{"compound": "native copper oxide modeled as Cu2O(100) with 5.6 bridging OH nm⁻²", "system": "reaction Hf(NMe2)4 → Hf(NMe2)3* + NMe2* (Hf(NMe2)4 = tetrakis(dimethylamido)hafnium) at a full inhibitor layer of acetylacetone (enol) (bound by Hacac + OH* → C5H7O2* + H2O; 2.8 per nm²), cell footprint 1.43 nm², gas pressure set to 10 Pa", "method": "transition-state theory on optB88-vdW//r2SCAN+rVV10", "remark": "not checked against measurements; a higher saddle may lie on the way; an unconfirmed saddle; with estimated vibrations", "log10(k/s⁻¹) from the adsorbed state at 250 °C": -20.7}
{"compound": "shorted capacitor of monoclinic (P21/c) HfO2 (001) between Si-ended CoSi2(001) electrodes", "system": "8 cation planes thick, clamped to the polar phase's lattice, twofold axis a along the polar phase's long axis, fluorite-type CoSi2 strained to fit the film, abrupt single-domain model", "method": "r2SCAN+rVV10", "remark": "not checked against measurements; the electrode is strained by up to 5.6%", "normal component of the zero-field polarization for the geometry of the film's central layers, measured from centrosymmetric cubic fluorite [μC/cm2]": 0.0, "D (mid-film) [μC/cm2]": 0.0, "through-thickness strain in the middle of the film relative to bulk strained to the same in-plane lattice [%]": 1.0}
{"compound": "amorphous In-Ga-Zn oxide (In:Ga:Zn = 1:3:2)", "system": "O atom (bonded to 1 In and 2 Ga; 2.35 Å from the defect) at interstitial H (charge +1; as a hydroxyl; nearest metals Ga at 2.3 Å, Zn at 2.7 Å, In at 2.7 Å, Ga at 2.9 Å and In at 2.9 Å)", "method": "r2SCAN", "remark": "not checked against measurements; a learned potential made the glass; without the cell's charged background, about 0.2 eV higher per unit of positive charge; with the core hole its sign may differ", "initial-state chemical shift of the O 1s binding energy from its mean in the defect-free film [eV]": 0.58, "initial-state O 1s core-level shift (CLS) from the same atom's binding energy in the pristine structure [eV]": 0.10}
{"compound": "Pd on free-standing 1L h-BN with a V_B under +2% biaxial strain (tensile)", "method": "HSE06+rVV10 on r2SCAN+rVV10 geometries", "remark": "the same calculation in r2SCAN+rVV10 missed its lab check", "binding energy at the most stable site, relative to the free atom (positive = bound) [eV]": 5.52, "transition-state energy for penetration relative to the free atom [eV]": -4.15, "energy at the global minimum site vs. adatom on the pristine sheet [eV]": -4.44, "relative energy of the pass-through transition state (zero: adatom on pristine sheet) [eV]": -3.07}
{"compound": "amorphous In-Ga oxide (In:Ga = 1:2)", "system": "O atom (neighbours Ga at 1.89 Å (which has 4 O), Ga at 1.90 Å (5 O), In at 2.11 Å (5 O); 2.44 Å from the defect) at interstitial H (charge 0; as H on metal; nearest metals Ga at 2.1 Å, Ga at 2.5 Å, In at 2.5 Å, Ga at 2.6 Å and Ga at 3.1 Å)", "method": "HSE06 on r2SCAN geometries", "remark": "a learned potential made the glass; this form is never the stable one in HSE06", "isotropic hyperfine interaction constant of the ¹⁷O nucleus [MHz]": -22.3, "¹⁷O hyperfine tensor eigenvalue closest to zero [MHz]": -10.4, "¹⁷O hyperfine coupling Ayy (intermediate-magnitude principal value) [MHz]": -11.0, "oxygen-17 principal hyperfine parameter A of largest magnitude [MHz]": -45.5}
{"compound": "gas-phase reaction GaH2(NHMe) → GaH3 + HN=CH2", "method": "CCSD(T)//PBE0-D3(BJ)", "remark": "not checked against measurements", "single-step enthalpy barrier at 298 K [kJ mol⁻¹]": 161.8}
{"compound": "6-atom aluminum nucleus on clean TiN(111) (Ti-terminated)", "system": "most stable cluster geometry obtained, surface reaction not included", "method": "RPBE", "remark": "the same calculation in r2SCAN+rVV10 missed its lab check; a larger cell may hold a lower, longer shape; the slab's magnetism may be an artefact", "per-atom energy with the bulk metal as zero [eV]": -0.65, "Eb = (E_slab + n E_atom − E_cluster/slab)/n [eV]": 3.81, "fragmentation energy into adsorbed clusters of 4 and 2 atoms [eV]": 1.54, "fragmentation energy into adsorbed clusters of 3 and 3 atoms [eV]": 1.16}
{"compound": "subsurface interstitial O under the Si-terminated Mo3Si(110) surface", "system": "the most weakly bound atom of an adsorbed layer of 4.4 O atoms/nm² (3 per cell), with the others left on the surface, most stable site up to 2.15 Å deep", "method": "rev-vdW-DF2", "remark": "a host atom moved far off its site", "max. host atom displacement (combined effect of all O in the cell) [Å]": 1.31, "host deformation energy E_def (per cell, all O atoms combined) [eV]": 2.92}
{"compound": "wurtzite Al0.75Sc0.25N doped with 16.7% Ga on the cation sites", "system": "(0001) film, equibiaxial strain +3%, one SQS realization (Al28Sc12Ga8N48), single polarization domain", "method": "r2SCAN+rVV10", "remark": "not checked against measurements", "piezoelectric stress coefficient e33 [C m⁻²]": 2.89, "piezoelectric stress coefficient e31 [C m⁻²]": -0.55, "piezoelectric stress coefficient e15 [C m⁻²]": -0.10, "effective piezoelectric stress coefficient e31,f of a clamped film [C m⁻²]": -2.33}
{"compound": "TiO2:Al,H (rutile, 2 Al_Ti + 2 H_i in 8 f.u.)", "system": "configuration: lowest energy found, geometry: stress-free, space group: P1, axes: ideal rutile with a ≤ b, single domain, 0 K, fixed strain", "method": "LDA", "remark": "the same calculation in r2SCAN+rVV10 missed its lab check; undoped rutile TiO2 comes out much too soft", "large-signal permittivity along c over ±1 MV/cm": 74.4, "P(1 MV/cm) − P(0) along c in the stiffer sense [μC/cm2]": 6.40, "dielectric energy density at 1 MV/cm along the stiffer of the ±c directions [J/cm³]": 3.13, "change in c-axis polarization on applying 1 MV/cm along c with the softer polarity [μC/cm2]": 6.59, "dielectric energy storage density at 1 MV/cm along the more polarizable of the +c and −c directions [J/cm³]": 3.26}
{"compound": "bare Cu(111) slab", "system": "reaction HfCp(NMe2)3 → C11H22HfN3* + H* (by C-H scission; HfCp(NMe2)3 = (cyclopentadienyl)tris(dimethylamido)hafnium) at a full inhibitor layer of butylamine (bound by BuNH2 → C4H10N* + ½ H2; 6.1 per nm²), less one molecule per cell,, cell footprint 1.48 nm², gas pressure set to 10 Pa", "method": "transition-state theory on rev-vdW-DF2//r2SCAN+rVV10", "remark": "not checked against measurements; a higher saddle may lie on the way; a surface atom is drawn up, over an unknown barrier; an unconfirmed saddle; with estimated vibrations", "Arrhenius activation energy at 250 °C, relative to the adsorbed state [eV]": 2.30, "log10(k/s⁻¹) from the adsorbed state at 250 °C": -9.4, "log10 of the reactive sticking probability at 250 °C": -24.9}
{"compound": "glassy AlOF", "system": "reaction Al* + 3 F* + 2 H(Me2amd)(g) → Al vacancy + AlF(Me2amd)2(g) + 2 HF(g) (Me2amd = N,N'-dimethylacetamidinate) at a top Al atom (originally bonded to 4 F and 2 O), with surface reconstruction, 1.39 nm² surface cell", "method": "ωB97M-V//r2SCAN+rVV10", "remark": "r2SCAN+rVV10 missed its lab check on which materials etch; one site of one small amorphous model", "net reaction energy per atom removed [eV]": 5.61}